Calculated properties

| Compound | Symmetry | Case | Theory | Remark | Result |
|---|---|---|---|---|---|
| Sn₃PtS₃Se₅ | P3m1 | Zr_Pt center, 1/4 substitution | rVV10 | - | substitution energy E_sub -2.56 eV |
| MoCr₄Pt | F4̄3m | W_Cr center, 1/16 substitution | BEEF-vdW | - | density of states within about 0.4 eV of the Fermi energy 0.988 states/eV per atom |
| CrRuFeGe | R3m | In_Ge center, 1/8 substitution | optPBE-vdW | doubtful | net spin magnetization integrated over the cell 0.134 Bohr magnetons; maximum site-projected spin moment 2.030 Bohr magnetons |
| Ba₃Hf₂ZrO₉ | P3̄m1 | N_O center (next to 1 Hf and 1 Zr), 1/18 substitution | HSE06 | doubtful: it includes the strain energy of another functional's geometry | substitution energy E_sub 5.81 eV |
| Hf₂CoSn | P2₁/m | (100) face, 16.3 Å thick film | SG4 | - | E_vac − E_F 4.16 eV |
| Hf2TiAl3 | P63/mmc | - | PBEsol | without LO-TO splitting | highest optical phonon frequency at Γ 465 1/cm |
| CuAuInAlTe₄ | I4̄ | - | PBEsol | - | VRH shear modulus G 19.62 GPa; isotropic Young's modulus in the Voigt–Reuss–Hill (VRH) scheme 52.46 GPa; highest Γ-point phonon frequency of the simulation cell 313.2 1/cm; mixing enthalpy with respect to I4̄2m Cu₂InAlTe₄ and I4̄2m Au₂InAlTe₄ -2.158 meV atom⁻¹; Voigt-Reuss-Hill Poisson ratio ν_VRH 0.337; v_L (polycrystal) 3.527 km/s |
| Sr₂SeBr₂ | - | S_Br center in a sheet, 1/14 substitution | HSE03 | doubtful | IP 7.15 eV |
| gallium sesquitelluride (Ga₂Te₃) | I4₁md | Si_Ga center, 1/12 substitution | PBEsol | - | substitution energy E_sub 1.35 eV |
| Rb₂NaRhBr₆ | P3̄m1 | Fᵢ× center, 30 atoms per supercell | r2SCAN | doubtful | net spin magnetization integrated over the cell 1 Bohr magnetons; maximum site-projected spin moment 0.283 Bohr magnetons |
| Ni₉Al₂Ge | P4/mmm | V_Ge× center, 48 atoms per supercell | PBEsol | - | density of states within about 0.4 eV of the Fermi energy 0.995 states/eV per atom; near-E_F spin polarization -25.13 %; net spin magnetization integrated over the cell 8.696 Bohr magnetons; maximum site-projected spin moment 0.320 Bohr magnetons |
| Pb₂CdS₃ | P3̄m1 | - | MS0 | - | computed width of the largest electronic gap close to E_F 0.974 eV; computed E_gap (HOMO-LUMO) 0.974 eV |
| In₂Bi₂SSeTe₄ | Cm | - | M06-SX | - | computed bandgap energy 0.72 eV |
| Hf4ZrC4N | R3m | neutral N interstitial, 40-atom cell | SOGGA | - | density of states within about 0.4 eV of the Fermi energy 0.155 states/eV per atom |
| AuGaTe₂ | Ibam | ultrathin sheet, 1L | PBEsol+D3 | doubtful: it includes the strain energy of another functional's geometry | formation energy from the elements 0.14 eV atom⁻¹ |
| Fe5CoNi4 | - | (110) film, about 8 Å thick ({310} on the underlying tetragonal axes), with Pd for the outermost Fe | v2-sregTM | - | density of states within about 0.2 eV of the Fermi energy 0.837 states/eV per atom; near-E_F spin polarization -59.67 %; maximum site-projected spin moment 2.942 Bohr magnetons |